Calculated properties

crystal  symmetry  system  method  remark  result
Ga4Al3P7  R3, No. 146  As replacing P (AsP) (site 3 of 3), 1 in 21  rev-vdW-DF2  -  calculated maximum bandgap in the neighbourhood of the Fermi energy 1.575 eV; calculated energy of the lowest unoccupied state relative to the highest occupied state 1.575 eV
Ca3Cd4  Immm, No. 71  -  hybrid DFT (HSE06)  -  formation energy -0.3 eV per atom
Co2NiPtCu6  Pm, No. 6  -  AM05  doubtful: it includes the strain energy of another functional's geometry  formation energy 0.1 eV per atom
Sr2AuAl7  P4mm  -  r2SCAN+SOC  -  N(E) within ~0.4 eV of EF 0.280 states/eV per atom
ZrTi6Sn4  C2/m, No. 12  -  DFT-PBEsol  -  N(E) within ~0.4 eV of EF 1.029 states/eV per atom
Ni5Si  -  (010) film, about 11 Å thick, with Cu for the outermost Ni  HSE12s  -  calculated energy band gap 0.0 eV
NiAg8  I4/mmm, No. 139  -  hybrid DFT (HSE06)  -  N(E) within ~0.4 eV of EF 0.227 states/eV per atom
La8PtPd5  I-4, No. 82  neutral missing Pd atom (VPd) (site 1 of 2), 28-atom cell, from the pure elements  DFT (r2SCAN)  -  formation energy 1.8 eV
Ruddlesden-Popper Sr3Fe2O6  -  -  r2SCAN+rVV10  not the ground state  net magnetization 0.9 μ_B/atom
Ta5NbC3  P3m1  W substituting for Ta (site 4 of 5), 1 in 20  DFT-PBEsol  -  substitution energy 0.7 eV
YSc2In2N5(110) surface  I4/mmm, No. 139  4.6 Å film  vdW-DF3-opt2  -  electron affinity 3.9 eV
Ta8Zn  -  (110) surface slab, about 14 Å thick, with Zr for the outermost Ta  hybrid DFT (HSE06)  -  E_vac − EF 4.5 eV